First-principles data

Formula	Symmetry	System	Theory	Remark	Result
Y2RuF2	I4/mmm	-	r²SCAN	-	cell volume per atom 16.2 A^3/atom
ZrSnTe4	Cmc21	sheet, 1 layer	r2SCAN+D3(BJ)	-	ionization potential (IP) 4.87 eV
Cd7HgSe8	P3m1	As substituting for Se (site 4 of 8), 1 in 24	r²SCAN	-	lattice constant a 4.333 Å; length of lattice vector c 28.43 Å; mean dopant–neighbour distance over the 4 closest atoms 2.578 Å; volume change per atom -0.195 %
Ta2MoCrN4	P-6m2	(11-20) surface, 7.1 Å film	HSE	-	vacuum work function 4.03 eV
ZrSnSe4	Imm2	freestanding sheet, 2 layers	r2SCAN+rVV10	-	cleavage energy Ecl 0.34 J m⁻²
Ba2Ir3O8	C2/m	-	OFR2	doubtful: the average over energy may be far from the value at the Fermi level itself, and can even change the other way	DOS within ~0.4 eV of EF 0.470 states/eV per atom
CoPd9Cu2	P4/mmm	neutral Pd antisite on the Cu site, 48-atom cell, from the pure elements	N12	not the ground state; doubtful: it includes the strain energy of another functional's geometry	E_f 0.17 eV
ordered YZn2Ga0.5Al1.5	P-4m2	neutral Y vacancy, 30-atom cell, from the pure elements	PET-MAD-S 1.6 (machine-learned potential)	-	E_f 3.56 eV
ordered LaAgSi0.5Sn0.5	P3m1	(11-20)-oriented surface, 4.6 Å film	SG4	doubtful: it includes the strain energy of another functional's geometry	E_surf 1.13 J m⁻²
ordered Hf0.5Zr0.5S1.25Te0.75	-	freestanding sheet	HSE	-	DOS within ~0.4 eV of EF 0.097 states/eV per atom
RhFeNi2O6	R3	Pb substituting for Rh, 1 in 4	r²SCAN	-	total spin magnetic moment of the cell 29 μ_B; maximum atom-resolved spin moment 3.896 μ_B
CaMg3O8	R-3	-	GGA-PBEsol	-	average electron effective mass 1.60 m_e